orthorhombic potassium orthophosphate (K3PO4) in Pnma, no. 62
functional: r2SCAN meta-GGA
total magnetic moment per atom: 0.00 μB/atom

rhombohedral Bi2Y5Te4 in R-3m, no. 166
functional: r2SCAN+rVV10
formation energy per atom: -1.44 eV per atom

orthorhombic Sn12Mg5GeO30 in Amm2, no. 38
functional: HSE06 hybrid DFT
V/N: 13.1 Å³/atom

tetragonal SrLi2Br4 in P4122, no. 91
functional: HSEsol
total magnetic moment per atom: 0.00 μB/atom

Cs4Zr15C12O6 in P-3
functional: r2SCAN+rVV10
formation energy per atom: -1.57 eV per atom

cubic Ba4Sb3 in I-43d, no. 220
functional: r2SCAN+rVV10
formation energy per atom: -1.28 eV per atom

monoclinic MoTeO6 in P21/c, no. 14, element: O
functional: r2SCAN+U
formation energy of a surface O vacancy: -0.07 eV

LaCr4C4 in I4/m
functional: r2SCAN meta-GGA
modulus of rigidity (G): 93 GPa
Young's modulus: 238 GPa

tetragonal ordered Mg0.5Zn0.5O in I41/amd, no. 141
functional: r2SCAN meta-GGA
formation energy per atom: -2.27 eV per atom

Mg3N2 in Ia-3
functional: G0W0 from r2SCAN
calculated G0W0+SOC direct band gap: 3.29 eV
calculated minimum direct gap minus fundamental gap from G0W0 with spin-orbit coupling: 0.00 eV

BiSbO3 in P21/c
functional: r2SCAN meta-GGA
modulus of rigidity (G): 27 GPa
Young's modulus: 65 GPa

trigonal ordered In2Se1.5S1.5 in P3m1, no. 156, interstitial silver atom
functional: r2SCAN+rVV10
volume occupied by a single inserted Ag atom: 35.9 Å³
Δμ_tot of the cell upon incorporation of a single Ag atom: 0.00 Bohr magnetons

orthorhombic decafluorobiphenyl (C12F10) in Fdd2, no. 43, boron on the carbon site
functional: r2SCAN+rVV10, against HSE06's band edges
deepest defect level measured from the nearest band edge: 1.97 eV
donor level below the CBM: 4.80 eV
acceptor level position above Ev: 2.97 eV
classical barrier for nonradiative carrier capture: 6.32 eV
peak position of the acceptor luminescence band: 2.68 eV

cubic Re3Nb5 in Im-3m, no. 229, (211) surface
functional: r2SCAN meta-GGA
surface energy: 3.16 J/m²

Ba13B66 in P4/mmm
functional: r2SCAN+rVV10
mass per unit volume: 4.34 g cm⁻³
energy relative to the most stable decomposition products: 15 meV atom⁻¹
crystal binding energy relative to isolated atoms: 6.12 eV per atom
density of states at the Fermi energy: 0.03 per eV per atom

orthorhombic NbCuS3 in Pnma, no. 62
functional: r2SCAN meta-GGA
calculated min. direct gap: 0.37 eV

orthorhombic VCuAgRbS4 in Ama2, no. 40
functional: r2SCAN meta-GGA
mass per unit volume: 3.64 g cm⁻³
energy relative to the most stable decomposition products: -1 meV atom⁻¹
crystal binding energy relative to isolated atoms: 3.90 eV per atom

tetragonal Ca4Ba3H12BrCl in I4mm, no. 107, (100) surface
functional: r2SCAN meta-GGA
remark: perhaps lowered by a distortion
surface energy: 0.47 J/m²

CaCu3Ti4O12 in Im-3
functional: r2SCAN meta-GGA
largest local moment: 0.64 Bohr magnetons
saturation magnetization: 0.00 T
ferromagnetic stabilization energy relative to the lowest competing magnetic order: -6 meV per magnetic atom
measured: ordered moment = 1 μB (perovskite-like, powder, for Cu, neutron diffraction)

hexagonal Zn3Zr in P63/mmc, no. 194
functional: r2SCAN meta-GGA
total magnetic moment per atom: 0.00 μB/atom

MnNi5Ge3 in P63/mcm
functional: r2SCAN meta-GGA
total magnetic moment per atom: 0.42 μB/atom

Li3Fe4Ir8Si in Pm-3m
functional: r2SCAN meta-GGA
mass per unit volume: 14.72 g cm⁻³
energy relative to the most stable decomposition products: 79 meV atom⁻¹
crystal binding energy relative to isolated atoms: 5.59 eV per atom
density of states at the Fermi energy: 0.49 per eV per atom

CoAlO3 in Pna21
functional: r2SCAN meta-GGA
electronic contribution to the dielectric constant from r2SCAN: 6.97

Zn4PSeSCl in Pc
functional: HSE06 hybrid DFT
total magnetic moment per atom: 0.00 μB/atom